According to DFT-HSE06, Cl substituting for Se in YScSe2 (R-3m) (1 in 14) (remark: doubtful) has a substitution energy of 1.26 eV.
According to MACE-MPA-0+D3(BJ) (machine-learned potential), Te substituting for P in Ga4PAs3 (P-4m2) (1 in 4) has a substitution energy of 0.29 eV.
At the DFT (LDA) level, Pb_Al in Al (I4/mmm) (1 in 36) (remark: doubtful: it includes the strain energy of another functional's geometry) shows a substitution energy of 1.35 eV.
According to DFT (LDA), C_As in GeAs2Te4 (R-3m) (1 in 8) (remark: doubtful: it includes the strain energy of another functional's geometry) has a substitution energy of 3.69 eV.